Computed values

According to r2SCAN with spin–orbit coupling, Mn4Co8Ga3Si (R-3m, rhombohedral) has a MAE density of 0.0041 MJ/m³ and a magnetic anisotropy ΔE of 0.0004 meV per magnetic atom.
According to hybrid DFT (HSE06), Ba2YF8 (C2/m, monoclinic) has a max. abs. magnetic moment per F atom (within atomic spheres) of 0.40 μ_B.
At the hybrid DFT (HSE06) level, the As 3d5/2 XPS peak of In4SbAs3 (P-43m, cubic) shows a BE relative to EF of 39.95 eV.
According to r2SCAN with spin–orbit coupling, VFeZn (P3m1) has an orbital moment μL of Fe for spins parallel to the c axis of 0.043 μ_B and an orbital moment μL of Fe for spins parallel to the a axis of 0.046 μ_B.
According to DFT (r2SCAN), the Mössbauer signal from 189Os nuclei in Os3Sn7 (Im-3m, cubic) has a Mössbauer quadrupole coupling of osmium of -11.39 mm/s, a main component Vzz of the EFG tensor at Os of -16.0 ×10²¹ V/m² and an EFG asymmetry parameter η at the Os site of 0.00.
According to r2SCAN+rVV10 and r2SCAN, Sr3P2S8 (R-3c) has a Fröhlich coupling constant α for holes of 5.36 and a hole-polaron binding energy Eb of 139 meV.
At the r2SCAN+rVV10 with HSE06 band edges level, Mo on the Nb site in NbOF3 (Cmcm, orthorhombic) (defect formation energy minimized over growth conditions) (remark: further charges may be stable) shows an E_f(q = +1, EF = E_VBM) of -3.20 eV.
At the r2SCAN with spin–orbit coupling level, Mn2VCl6 (C2/m, monoclinic) shows a μ_orb of Mn (spins ∥ b) of 0.005 μ_B, a m_orb(Mn) for M ∥ [−0.64 0 1] of 0.005 μ_B and a m_orb(V) for M ∥ [−0.64 0 1] of -0.023 μ_B.
At the DFT (r2SCAN) level, the Mössbauer signal from 193Ir nuclei in YIrSn3 (I4mm, tetragonal) shows an Ir quadrupole splitting of -1.42 mm/s, a main component Vzz of the EFG tensor at Ir of -9.19 ×10²¹ V/m² and an EFG asymmetry parameter η at the Ir site of 0.00.
At the DFT (r2SCAN) level, Pb3Zn3WO6(PO4)2 (P321) shows a one-dimensional rms displacement of Pb atoms at 298 K of 0.118 Å, a one-dimensional rms displacement of Zn atoms at 298 K of 0.093 Å, a one-dimensional rms displacement of W atoms at 298 K of 0.085 Å, a one-dimensional rms displacement of P atoms at 298 K of 0.086 Å and a one-dimensional rms displacement of O atoms at 298 K of 0.120 Å.
At the r2SCAN with HSE06 band edges level, an O vacancy defect in Ba6SnNb4O18 (R-3m, rhombohedral) (18h site at (0.16, 0.84, 0.53), under the most favorable growth conditions for the defect) (remark: further charges may be stable) shows a defect formation energy with EF halfway between the VBM and CBM of -0.41 eV.
According to r2SCAN with spin–orbit coupling, Ag2NiCr3Se8 (R-3m, rhombohedral) has an orbital moment μL of Ni for spins parallel to the c axis of 0.025 μ_B, an orbital moment μL of Cr for spins parallel to the c axis of -0.007 μ_B, an orbital moment μL of Ni for spins parallel to the a axis of 0.026 μ_B and an orbital moment μL of Cr for spins parallel to the a axis of -0.008 μ_B.
According to r2SCAN with spin–orbit coupling, LaScS3 (Pnma, orthorhombic) has a Seebeck coefficient at zero doping and 900 K with 1/τ(E) ∝ DOS(E) of 936 μV/K.
According to r2SCAN with HSE06 band edges, CdZnTe2(001) with a VSi2 overlayer (remark: this method failed a lab check: a barrier's change between two contacts on one III–V crystal; this method failed a lab check: a barrier's change between two nitrides or other such compounds on Si or Ge) has a Schottky barrier height for holes of 0.53 eV.
At the HSE06 with spin–orbit coupling level, Ba5Sb2OSe (P4/mmm) shows a ratio of a-axis electrical conductivity to relaxation time at 600 K without doping of 0.00048 ×10¹⁸ per Ω m s, a ratio of a-axis electrical conductivity to relaxation time at 900 K without doping of 0.017 ×10¹⁸ per Ω m s, an undoped electrical conductivity over relaxation time along the c axis at 600 K of 6.8e-05 ×10¹⁸ per Ω m s and an undoped electrical conductivity over relaxation time along the c axis at 900 K of 0.0027 ×10¹⁸ per Ω m s.
According to DFT (r2SCAN), the 197Au Mössbauer spectrum of Ti2NbAu (P4/mmm) has an Au quadrupole splitting of -3.13 mm/s, a main component Vzz of the EFG tensor at Au of -29.5 ×10²¹ V/m² and an EFG asymmetry parameter η at the Au site of 0.00.
According to DFT (r2SCAN), BaBiF6 (P42/mcm, tetragonal) has an in-plane (ab) hole effective mass of 24 m₀ and a m*h,∥c of 39 m₀.
At the r2SCAN+rVV10 with HSE06 band edges level, a RuAl(110) contact to monolayer PbI2 (remark: the sheet didn't stay whole; this method failed a lab check: a barrier's change between two contacts, against spectra) shows a Schottky barrier height for electrons of 0.38 eV.
According to DFT (r2SCAN), SrPdGe (I41md, tetragonal) has a VLT (10 nm film) of 35 %.
According to r2SCAN with spin–orbit coupling, Ni2RhPt3 (Cmmm, orthorhombic) has a MAE density of 3.79 MJ/m³, a magnetic anisotropy ΔE of 0.65 meV per magnetic atom, an anisotropy field of 16 T, a κ (magnetic hardness) of 3.72 and a theoretical (BH)_max of 68 kJ/m³.
At the r2SCAN+rVV10 with HSE06 band edges level, a native Hg interstitial in HgZnTe2 (P-4m2, tetragonal) (defect formation energy minimized over growth conditions) (remark: further charges may be stable) shows an E_f(q = +2, EF = E_VBM) of 0.54 eV.
At the r2SCAN+U level, LaVF6 (Fm-3m) shows a Curie–Weiss θ of -1.1 K.
According to hybrid DFT (HSE06), Sr2Ti2O5 (Cmmm) has a computed Eg of 0.70 eV.
At the HSE06 with spin–orbit coupling level, n-type carriers in CdBe4Te5 (I-4m2, tetragonal) shows a maximum S²σ/τ at 300 K for abs(S) ≥ 100 μV/K of 9.4 ×10¹⁰ W/(m K² s).
At the HSE06 with spin–orbit coupling level, InxAl1−xN (x = 0.25)/AlxGa1−xN (x = 0.8125), strained to GaN (0001) (remark: this method failed a lab check: barrier for holes) shows a valence band offset (In0.25Al0.75N relative to Al0.8125Ga0.1875N) of 0.123 eV.
At the DD-RSH-CAM level, a native S interstitial in chalcopyrite CuInS2 (I-42d, tetragonal) shows a (+/0) donor level above the valence band of 0.59 eV and a (+/0) donor level below the conduction band of 1.05 eV.
At the DFT (r2SCAN) level, a neutral Y vacancy in hexagonal YPdAl (P-62m) (Y-rich) (remark: ends as Al on Y's site beside a vacancy of Al) shows a ΔM_net of 0.0 μ_B.
At the DFT (r2SCAN) level, the Mössbauer signal from 193Ir nuclei in Sc2IrPt3Ge4 (P-4m2, tetragonal) shows an Ir quadrupole splitting of -0.70 mm/s, a main component Vzz of the EFG tensor at Ir of -4.54 ×10²¹ V/m² and an EFG asymmetry parameter η at the Ir site of 0.00.
According to DFT (r2SCAN), PtCu6Zn2 (C2/m, monoclinic) has a main component Vzz of the EFG tensor at Pt of -6.85 ×10²¹ V/m² and an EFG asymmetry parameter η at the Pt site of 0.77.
At the DFT (r2SCAN) level, Li5VO4 (P-1, triclinic) shows a lowest spin-wave speed c_min of 1.2 km s⁻¹.
According to DFT (r2SCAN), SrB5O7F3 (Cmc21, orthorhombic) (600 K) has a lattice thermal conductivity along the a axis within a single 100 nm grain of 2.0 W/mK, a grain-interior phonon thermal conductivity parallel to b at 100 nm grain size of 0.89 W/mK and an intragrain lattice thermal conductivity along c for a grain size of 100 nm of 2.0 W/mK.
According to r2SCAN+U, Sr3TiTa2O9 (C2/m, monoclinic) has an energy above the convex hull of 23 meV per atom.